MgBe2H6 (space group P21) by the RPA on the rivals' mixture (on r²SCAN's orbitals) => RPA energy with respect to decomposition products 9 meV per atom
cubic SrAuSb (space group F-43m) by r²SCAN+rVV10 => density ρ 7.96 g/cc, ΔE vs. competing phases 149 meV per atom, E_coh per atom 3.70 eV per atom, density of states at the Fermi level 0.01 per eV per atom